Computed values

HSE06 gives V10Ru [#12] (+2% biaxial strain in the (001) plane, other dimensions held) a DOS within ~0.4 eV of E_F of 0.915 states/eV per atom, an E_strain of 14.46 meV/atom and a direction-averaged in-plane stress σ_ip (positive for tension) of 8.428 GPa.